We ran HISS on a Ge dangling bond (backed by two Ge and one Si) with added OH near the interface of SiO2 on relaxed Si0.25Ge0.75(001) (0.5 Å deep in Si₀.₂₅Ge₀.₇₅, measured from interface 2) (remark: one site in one model; the site was built around H, so may be tight; a lower structure may be missing; not checked against measurements) and found that its binding energy (positive if bound) relative to a free OH radical (charge 0 before and after) is 3.80 eV, its binding energy (positive if bound) relative to a free OH radical (Fermi level at the VBM of Si0.25Ge0.75) is 3.80 eV, its binding energy (positive if bound) relative to a free OH radical (Fermi level at mid-gap of Si0.25Ge0.75) is 3.55 eV and its binding energy (positive if bound) relative to a free OH radical (Fermi level at the CBM of Si0.25Ge0.75) is 3.00 eV.